Compound & Symmetry & System & Theory & Result & observed \\
\hline
cubic K$_{2}$LiGaF$_{6}$ & Fm-3m, cubic & - & DFT-r2SCAN & ρ 3.59 g/cm3; energy relative to competing phases -33 meV/atom; cohesive energy 4.26 eV per atom & - \\
alpha-strontium monoaluminate & - & temperature: 300 & DFT-PBEsol & maximum directional κ$_{lat}$ at T = 300 K from the phonon BTE with PBEsol force constants 2.63 W m-1 K-1; average lattice thermal conductivity of the isotopically pure crystal at 300 K (BTE, PBEsol) 2.46 W m-1 K-1; relative contribution of four-phonon processes to the scattering of heat-carrying modes at 300 K, from the Boltzmann transport equation with the PBEsol functional 9.7 %; phonon mean free path at 50% cumulative lattice thermal conductivity at 300 K (BTE, PBEsol) 30.3 nm; a-axis lattice thermal conductivity at 300 K (BTE, PBEsol) 2.55 W m-1 K-1; b-axis lattice thermal conductivity κ$_{lat}$ at 300 K (PBEsol, phonon BTE) 2.24 W m-1 K-1 & - \\
rocksalt scandium(III) nitride & - & - & r2SCAN, quasi-harmonic to first order & r²SCAN orientation-averaged coefficient of linear thermal expansion at 300 K 8.0 ppm/K; average linear thermal expansion coefficient from 300 to 1000 K calculated with r2SCAN 9.4 ppm/K; Grüneisen γ (300 K, r²SCAN) 1.81; r2SCAN thermal pressure coefficient at 300 K 4.96 MPa/K & linear thermal expansion coefficient 8.4 10⁻⁶/K (face-centred cubic, 293 to 1343 K) \\
Mn5O8 & C2/m & - & r2SCAN+U & r2SCAN+U BTE phonon MFP at 50% thermal conductivity accumulation at 300 K 50.8 nm; Γ$_{4ph}$/Γ$_{total}$ of heat-carrying phonons at 300 K (r2SCAN+U, BTE) 4.9 %; gain in phonon thermal conductivity at 300 K with a single isotope per element (r2SCAN with a Hubbard U) 0.1 % & - \\
L21 ScAu$_{2}$In & - & - & DFT-r2SCAN & ρ 12.02 g/cm3; energy relative to competing phases 17 meV/atom; cohesive energy 4.00 eV per atom; DOS(E$_{F}$) 0.43 per eV per atom & - \\
Cu2ZnGeTeS3 & P1 & carriers: electrons & HSE06 with spin-orbit coupling where it matters, over all directions & conduction-band effective mass 0.29 m₀ & - \\
ternary skutterudite Ge$_{3}$Ir$_{2}$Se$_{3}$ & R-3, rhombohedral & - & r2SCAN+rVV10 & shear elastic modulus 78 GPa; Young modulus 194 GPa & - \\
B1 yttrium monocarbide & - & - & DFT-r2SCAN & ρ 5.09 g/cm3; energy relative to competing phases 379 meV/atom; cohesive energy 5.95 eV per atom; DOS(E$_{F}$) 0.79 per eV per atom & - \\
cubic Mg$_{6}$SiO$_{8}$ & Fm-3m, cubic & - & DFT-PBEsol & net spin moment 0.00 μB/atom & - \\
orthorhombic magnesium silicon nitride & Pna2$_{1}$, orthorhombic & - & an optimally tuned hybrid (PBE-based) & offset of the lowest direct gap above the band gap, calculated with the optimally tuned hybrid 0.46 eV; tuned short-range Fock exchange fraction α 28.7 %; spatial spread of the Wannier orbital on which the hybrid functional is tuned 1.31 Å² & - \\
GaGeTe & R-3m & scheme: MBD-FI, parts: layers & HSE06 without dispersion (on r2SCAN+D4's structures) & exfoliation energy per unit area from dispersion-uncorrected HSE06 -0.1 meV Å⁻² & - \\
CaHfBr6 & R-3 & - & PBE0 & formation energy from the elements -1.79 eV per atom & - \\
monoclinic Ti$_{3}$SnO$_{8}$ & P2, monoclinic & - & DFT-r2SCAN & lattice thermal conductivity along the a axis at 300 K from the Boltzmann transport equation with r2SCAN 8.16 W m-1 K-1; lattice thermal conductivity along the b axis at 300 K (BTE, r2SCAN) 5.64 W m-1 K-1; κ$_{L}$,c(300 K) from DFT (r2SCAN) + phonon BTE 9.50 W m-1 K-1; phonon MFP at 50% of cumulative κ$_{L}$ at 300 K from the Boltzmann transport equation with r2SCAN 39.5 nm; directionally averaged lattice thermal conductivity κ$_{l}$ at 300 K for a monoisotopic composition (Peierls–Boltzmann equation, r2SCAN) 7.83 W m-1 K-1; r2SCAN BTE 4ph share of heat-carrying phonon scattering at T = 300 K 4.5 % & - \\
CaCoSi$_{2}$O$_{6}$ pyroxene & - & - & r2SCAN+U & r2SCAN+U BTE phonon MFP at 50% thermal conductivity accumulation at 300 K 22.4 nm; Γ$_{4ph}$/Γ$_{total}$ of heat-carrying phonons at 300 K (r2SCAN+U, BTE) 7.2 %; gain in phonon thermal conductivity at 300 K with a single isotope per element (r2SCAN with a Hubbard U) 0.46 % & - \\
cubic Cs$_{2}$NaAsBr$_{6}$ & Fm-3m, cubic & - & r2SCAN+rVV10 & formation energy from the elements -1.41 eV per atom & - \\
cubic LiRuIn$_{2}$(111) surface & Fm-3m, cubic & - & DFT-PBEsol & γ$_{surf}$ 1.02 J/m² & - \\
tetragonal Cu$_{2}$InBSe$_{4}$(110) surface & I-4, tetragonal & - & r2SCAN+rVV10 & γ$_{surf}$ 0.50 J/m² & - \\
trigonal NaNiIO$_{6}$(11-22) surface & P312, trigonal & no spin & DFT-r2SCAN & ionization potential (IP) 5.84 eV & - \\
monoclinic Pr$_{2}$CuSi & P2$_{1}$/m, monoclinic & - & DFT-r2SCAN & ρ 6.22 g/cm3; energy relative to competing phases 32 meV/atom & - \\
tetragonal Sc$_{4}$GeS$_{3}$ & I4/mmm, tetragonal & - & DFT-r2SCAN & 300 K resistivity of 8-nm-wide square nanowires from r2SCAN, corrected for spin-orbit interaction where applicable 35.4 micro-ohm cm; Drude relaxation time at 300 K (r2SCAN, with any spin-orbit correction) 10.6 fs; phonon-limited resistivity at 77 K from the Ziman formula (r2SCAN, including any spin-orbit correction) 2.43 micro-ohm cm; Drude plasma frequency from r2SCAN, SOC-corrected where applicable 4.59 eV; temperature coefficient of the phonon-limited resistivity at 300 K (r2SCAN, with any spin-orbit correction) 0.383 % per K; resistivity anisotropy ρ$_{max}$/ρ$_{min}$ 1.04 & - \\
YPtSb & F-43m & - & DFT-HSE06 & lattice thermal conductivity along the most conductive direction at 300 K from the Boltzmann transport equation with HSE06 5.11 W m-1 K-1; HSE06 gain in phonon thermal conductivity at 300 K on removing isotope scattering 0.41 % & - \\
1:2 ordered perovskite barium zinc tantalum oxide & - & - & DFT-HSE06 & theoretical direct gap E$_{g}$^dir 5.14 eV & - \\
monoclinic Ca$_{2}$Ni$_{2}$In & C2/c, monoclinic & - & DFT-r2SCAN & root-mean-square band velocity at E$_{F}$ 3.29 10⁵ m/s; plasma frequency ω$_{p}$ along a 2.49 eV; ħω_p,b 2.35 eV; plasma frequency along the c axis 3.34 eV & - \\
pyrophanite (manganese metatitanate) & - & - & DFT-r2SCAN & net spin moment 0.00 μB/atom & - \\